Simulation summary

Formula & Symmetry & System & Theory & Remark & WF [eV] \\
\hline
Co$_{2}$NiSi$_{6}$ & Immm & (001) face, 11.2 Å thick film & LDA & - & 5.16 \\
GeBi2Te4 & R3m & sheet, 2 layers & GGA-PBE & doubtful & 5.30 \\